Simulation summary

Calculations on Sc5Tl3 [I4/mcm] with DFT-r2SCAN yield a v_F of 2.81 10⁵ m/s.
Calculations on L12 ZrRh3 with DFT-r2SCAN yield a v_F of 5.10 10⁵ m/s.
With DFT-r2SCAN, we obtain for Nb2V3Ga [P63/mmc] a v_F of 2.62 10⁵ m/s.
With DFT-r2SCAN, we obtain for Sc2Cu2In [P4/mbm, tetragonal] a v_F of 3.91 10⁵ m/s.
Calculations on Y2TcRuSi2 [Pmn2_1, orthorhombic] with DFT-r2SCAN yield a v_F of 2.29 10⁵ m/s.
Calculations on Y5Ir3 [P63/mcm] with DFT-r2SCAN yield a v_F of 2.63 10⁵ m/s.
Calculations on NaAuGa [Imm2] with DFT-r2SCAN yield a v_F of 7.23 10⁵ m/s.